Computed values

formula, symmetry, system, functional, remark, result
gaseous GaMe2(Me-amd), -, "name: (N,N'-dimethylacetamidinato)dimethylgallium", G0W0@ωB97X-D3(BJ)//ωB97X-D3(BJ), not checked against measurements, "binding energy of the occupied level numbered 8 from the HOMO, degenerate sets counted once 13.7 eV; binding energy of the occupied level numbered 9 from the HOMO, degenerate sets counted once 14.2 eV; binding energy of the occupied level numbered 10 from the HOMO, degenerate sets counted once 14.5 eV; binding energy of the occupied level numbered 11 from the HOMO, degenerate sets counted once 14.6 eV; binding energy of the occupied level numbered 12 from the HOMO, degenerate sets counted once 14.8 eV; binding energy of the occupied level numbered 13 from the HOMO, degenerate sets counted once 15.7 eV"
a-InGaZnO (In:Ga:Zn = 2:1:1), -, "O atom (of a hydroxyl; neighbours Ga at 2.12 Å (which has 5 O), In at 2.15 Å (5 O), In at 2.27 Å (6 O); H at 0.975 Å; 0.97 Å from the defect) at interstitial H (charge -1; as a hydroxyl; nearest metals In at 2.4 Å, Ga at 2.5 Å, In at 2.8 Å, In at 2.8 Å and In at 3.2 Å)", r2SCAN ΔSCF, "a learned potential made the glass; it may ionize in a larger cell; metals trap two of the electrons, and in HSE06 such forms are almost never as stable as charge +1; includes a lasting rearrangement of the glass; without the cell's charged background, about 0.2 eV higher per unit of positive charge", "O 1s chemical shift in binding energy, referenced to the average of all O sites in the defect-free film 1.49 eV"
Co substituting for Ni at the coincidence interface of NiAl(110) with Ta-terminated WC-type TaN(0001), -, "substituting on the most open Ni site, one solute atom per 1.51 nm², matched at 13:20 surface cells, rotated by 16.1°, TaN strained by 1.5% and -0.6%", r²SCAN, "not checked against measurements; an idealized interface, with no sites tried inside the TaN", "bulk-to-segregation-site energy difference for the solute, substitutional in bulk NiAl as reference (negative = exothermic segregation) 0.03 eV"
monoclinic ZrO2, "P21/c, no. 14", "Y substituting for Zr (Y_Zr), N↑ − N↓ equivalent to 2 μB at q = +1 and 1 μB at q = 0, higher-lying local minimum at q = 0", DD-r2SCAN, the same atoms are lower as another defect; the host also self-traps holes; such values missed their lab check, vertical photoionization energy for hole emission from charge state +1 2.16 eV
4H-SiC, P63mc, "Pd on Si's site, 4H polytype, charge +1, spin 1/2, on the hexagonal site of Si, about C3v symmetry, nucleus: C with 3 Si at 1.86 Å and 1 Pd at 2.09 Å, with the most spin", r2SCAN on HSE06 geometries, in a test radical the isotropic part was over 25% off the all-electron value, isotropic ¹³C hyperfine coupling constant 70.9 MHz; dipolar ¹³C hyperfine coupling constant T (A∥ = a_iso + 2T) 33.1 MHz
gas-phase protolysis Rh(EtCp)(cod) + HCOOH → Rh(HCOO)(cod) + EtCpH, -, "EtCpH: 1-ethylcyclopentadiene, cod: 1,5-cyclooctadiene", transition-state theory with Eckart tunneling on PW6B95-D3(BJ)//ωB97X-D3(BJ), "the same calculation in ωB97M-V missed its lab check on rates; part of the path wasn't followed, so the barrier may be higher", base-10 logarithm of the limiting high-pressure rate constant k∞ in cm³ molecule⁻¹ s⁻¹ at 100 °C -29.4; base-10 logarithm of the limiting high-pressure rate constant k∞ in cm³ molecule⁻¹ s⁻¹ at 200 °C -26.5; base-10 logarithm of the limiting high-pressure rate constant k∞ in cm³ molecule⁻¹ s⁻¹ at 300 °C -24.5; base-10 logarithm of the limiting high-pressure rate constant k∞ in cm³ molecule⁻¹ s⁻¹ at 400 °C -23.1
ferroelectric orthorhombic HfO2, -, "Si–Sc defect pair (Si_Hf–Sc_Hf), charge 0, spin 1/2, about C1 symmetry, nucleus: Hf with 7 O at 2.01 to 2.65 Å, 2.65 Å from the atom with the most spin, mean of 2 alike", HSE, "a lower, rearranged state exists; the electron may be partly the host's own", Voronoi spin population of the atom -0.002 electrons; d-projected spin magnetization within the atom's PAW sphere -0.002 electrons
SiO2 on Si0.75Ge0.25(110) pseudomorphic to Si, -, "Si atom (bonded to 1 F at 1.61 Å, 2 Si at 2.34 to 2.35 Å and 1 Ge at 2.35 Å; bonded to the added F; 0.9 Å into the Si0.75Ge0.25 from the interface) at a Si dangling bond (backed by two Si and one Ge) with added F (charge 0; 0.3 Å into the Si0.75Ge0.25 from the interface) in a stack", HSE06 ΔSCF, atoms' shifts narrowly missed their lab check; one small model of the interface; the frozen core made Si's shifts 12% too large in test molecules, Si 2p core-level shift (CLS) referenced to the same atom in the defect-free cell 1.03 eV